DFT results

Formula	Space group	Case	Theory	Mean atomic volume [Å³ per atom]
Co4NiPt4Cu	Cm	3 GPa	PBEsol	12.5
AuCuSb	F-43m	-	r2SCAN	20.4
Nb3Ru4Zn	R-3m	-	PBEsol	14.9
Pb2OSe	P4/nmm	-	SevenNet-0 (machine-learned potential)	25.2